With r²SCAN+D3(BJ)-ATM, we obtain for tetragonal Sc2ZrIn (P4/mmm) a formation energy of -0.32 eV atom⁻¹. Calculations on orthorhombic W2Ru5Cu (Amm2) with PET-OMAD-S (machine-learned potential) yield a G_VRH of 136.5 GPa, a Young's modulus (Voigt–Reuss–Hill average) of 355.0 GPa, a Poisson's ratio (Voigt–Reuss–Hill average) of 0.300, an aggregate compressional wave velocity V_P of 5.791 km s⁻¹, a speed of sound (shear waves, polycrystal) of 3.095 km s⁻¹ and a Debye temperature Θ_D from the average sound velocity of 430.8 K. With PBEsol, we obtain for Y3HfAl8 (P3m1) a V/N of 19.1 Å³ per atom. With r²SCAN+rVV10, we obtain for cubic MgScIrPt (F-43m) a V/N of 15.9 Å³ per atom. Calculations on In2BNAs2 (P3m1) with HSE06 yield a lowest optical phonon frequency at Γ (imaginary shown as negative) of 37.33 cm^-1. With MACE-MPA-0 (machine-learned potential), we obtain for Ti3V3C2N4 (P3m1) a V/N of 9.2 Å³ per atom. Calculations on rhombohedral TiSiC2 (R3m) ((0001) biaxial strain, ε = +2%) with r²SCAN+D3(BJ) (remark: without LO-TO splitting) yield an ω_max(Γ) of 822 cm^-1. With PBEsol+SOC, we obtain for tetragonal ErFe2Si2 (I4/mmm) a computed band gap E_g of 0.00 eV. Calculations on rhombohedral HgGa4As4Se (R3m) with HSE06 yield a computed band gap E_g of 0.90 eV. With HSE06, we obtain for orthorhombic HCdOF (Pnma) a lowest optical phonon frequency at Γ (imaginary shown as negative) of 44.54 cm^-1. With PET-OMAD-S (machine-learned potential), we obtain for NbPtGa (F-43m) a K_0 of 165 GPa. With HSE06, we obtain for tetragonal ScNbGe (P4/nmm) a formation energy of -0.75 eV atom⁻¹. With r²SCAN+SOC, we obtain for tetragonal Zr2CuAs4 (P-4m2) a computed band gap E_g of 0.00 eV. Calculations on orthorhombic MoCo2 (Cmcm) (at a pressure of 15 GPa) with PBEsol+DMFT yield a largest persistent d-electron local moment in the paramagnet of 0.232 Bohr magnetons, a largest equal-time local magnetic moment of any d shell of 1.746 Bohr magnetons and a mass enhancement m*/m of 1.440. Calculations on hexagonal Ca2NI (P6_3/mmc) (under biaxial strain of +3% in the (10-10) plane, other dimensions fixed) with r²SCAN+D3(BJ)-ATM (remark: without LO-TO splitting) yield an ω_max(Γ) of 456 cm^-1. Calculations on Ga4TeS3 (P3m1) (-1.5% biaxial strain in the (0001) plane) with rVV10 yield a V/N of 24.1 Å³ per atom. With r2SCAN, we obtain for trigonal Sc2InGaO6 (P-3m1) (-3% uniaxial strain parallel to [0001]) a lowest optical phonon frequency at Γ (imaginary shown as negative) of 67.98 cm^-1. Calculations on hexagonal Mo2BSi (P6_3/mmc) with rev-vdW-DF2 (remark: doubtful: it includes the strain energy of another functional's geometry) yield a formation energy of -0.32 eV atom⁻¹. Calculations on Pb4CdTe5 (R-3m) with LDA (remark: doubtful: the gap is so narrow that the bands may be inverted) yield a directionally averaged hole effective mass (harmonic mean) of 0.162 m₀. With PBEsol, we obtain for rhombohedral MoWO3 (R3c) a computed band gap E_g of 0.00 eV. Calculations on orthorhombic PbZnS2 (Pmn2_1) (at a pressure of 1 GPa) with HSE06 yield a computed band gap E_g of 0.94 eV. Calculations on orthorhombic Hf6Ag5Au (Cmm2) with r²SCAN+rVV10 yield a V/N of 19.0 Å³ per atom. Calculations on monoclinic GaAl3P3Sb (Cm) (-3% uniaxial strain parallel to [010]) with HISS yield a computed direct band gap of 1.135 eV, a strain energy per atom of 8.667 meV/atom and a σ (uniaxial, tension positive) of -4.218 GPa. Calculations on rhombohedral SrCa3Rh6Zn2 (R3m) with PBEsol yield a K_0 of 114 GPa. With PET-OMAD-S (machine-learned potential), we obtain for Ga4AlBN6 (R3) (remark: without LO-TO splitting) an ω_max(Γ) of 783 cm^-1. Calculations on hexagonal NaBeP (P6_3/mmc) with PBEsol (remark: without LO-TO splitting) yield an ω_max(Γ) of 656 cm^-1. With r2SCAN, we obtain for rhombohedral ordered Mg0.75Zn0.25Se (R-3m) (at a pressure of 2.5 GPa) a computed direct band gap of 1.869 eV. With LDA, we obtain for Cr4Se5S3 (Cm) (remark: doubtful: it includes the strain energy of another functional's geometry) a ΔE_mix vs. P63/mmc CrS2 and P63/mmc CrSe2 of 1.031 meV/atom. With LDA, we obtain for triclinic SbP3 (P1) a DOS near E_F (about ±0.4 eV) of 0.243 states/eV per atom. With DSH, we obtain for trigonal HgGaTeI (P3m1) a computed band gap E_g of 1.87 eV. Calculations on trigonal Hg3SnS2Te2 (P3m1) (at a pressure of 6 GPa) with PET-OMat-S (machine-learned potential) yield a lowest optical phonon frequency at Γ (imaginary shown as negative) of -29.56 cm^-1. Calculations on tetragonal TiTa2Cr (P4/mmm) with HSE06 (remark: without LO-TO splitting) yield an ω_max(Γ) of 253 cm^-1.